First-principles data

amorphous form of InGaZnO₄, O atom (bonded to 4 Zn; 3.06 Å from the defect) at an O vacancy (charge +2; the missing O was bonded to 1 In, 1 Ga and 1 Zn; nearest metals Zn at 2.3 Å, In at 2.6 Å, Ga at 2.7 Å, Zn at 3.2 Å and In at 3.4 Å) | DFT (r2SCAN) (remark: not checked against measurements; a learned potential made the glass; without the cell's charged background, about 0.2 eV higher per unit of positive charge; with the core hole its sign may differ) | initial-state O 1s binding-energy shift (relative to its element's mean in the defect-free film): 0.25 eV | initial-state O 1s binding-energy shift (relative to the same atom without the defect): 0.06 eV